DFT results

PtHgTe₂Cl₂ (No. 152) | HSE06 | calculated least direct gap: 1.05 eV
SnGeTe₂ (No. 160) | r²SCAN | density: 6.08 g/cm³ | cohesive energy: 3.06 eV/atom
(100)-oriented Sc₂MnS₄ surface (No. 227) | r²SCAN | ionization energy: 5.97 eV
(100)-oriented Al₂SrTe₄ surface (No. 97) | r2SCAN+rVV10 | ionization energy: 5.83 eV
orthorhombic ScLaO₃ | r²SCAN (remark: without LO-TO splitting) | highest zone-center phonon frequency: 669 cm-1
BiIn₄Te₂ (No. 141) | r2SCAN+rVV10 | net magnetic moment: 0.00 μB/atom
Nb₄LaSr₂SbO₈ (No. 11) | r²SCAN | volume: 15.6 Å³/atom
GaZn₂SbSe₂ (No. 44) | r²SCAN | formation energy: -0.58 eV/atom
Al₅CuTiHf (No. 25) | r²SCAN | volume: 15.6 Å³/atom
Po2Te3 (P3121), (11-20) surface | GGA-PBEsol | surface energy: 0.28 J/m2
V₄Ta₂O₉ (No. 158) | r2SCANh | calculated least direct gap: 1.92 eV | calculated band gap with spin-orbit coupling: 1.55 eV | density: 7.15 g/cm³ | energy above competing phases: 6 meV/atom
MnAgSe₂ (No. 160) | r²SCAN | largest atomic moment: 3.98 μB | magnetisation: 0.53 T | size of the spin polarisation at Fermi level: 100 % | lead of parallel spins over the best other order: 40.2 meV per magnetic atom